First-principles data

According to DFT (PBEsol), the (1 1 0) surface plane of tetragonal Hf2Zr3N5 (I4/mmm, #139) (t_film = 9.1 Å) has a density of states within about 0.2 eV of the Fermi level of 0.383 states/eV per atom. According to hybrid DFT (HSE06), a (10-11)-oriented film of Ir3Sn4 (≈7-Å-thick layer) (remark: doubtful) has a density of states within about 0.2 eV of the Fermi level of 0.343 states/eV per atom. At the DFT (r2SCAN) level, the (1 1 0) surface plane of cubic RuFeAl2 (Fm-3m, #225) (t_film = 4.1 Å) shows a density of states within about 0.2 eV of the Fermi level of 0.815 states/eV per atom, a spin polarisation near the Fermi level of -49.35 % and a largest spin moment on one atom of 2.885 μB. According to HSE12s, a (001) film of In2Se (about 9 Å thick) has a density of states within about 0.2 eV of the Fermi level of 0.366 states/eV per atom. According to rev-vdW-DF2, the (1 0 0) surface plane of tetragonal CaScTiPt2 (I-4m2, #119) (t_film = 10.9 Å) has a density of states within about 0.2 eV of the Fermi level of 1.087 states/eV per atom. At the hybrid DFT (HSE06) level, tetragonal Ca3Ag2 (P4/mbm, #127) shows a density of states within about 0.2 eV of the Fermi level of 0.660 states/eV per atom. At the HSEsol level, the (1 0 0) surface plane of tetragonal Ti2NiAl (I4/mmm, #139) (t_film = 8.2 Å) shows a density of states within about 0.2 eV of the Fermi level of 0.587 states/eV per atom. At the DFT (r2SCAN) level, the (101) surface of Zr4AgZn (P4/mmm) (9.4 Å film) shows a density of states within about 0.2 eV of the Fermi level of 1.002 states/eV per atom.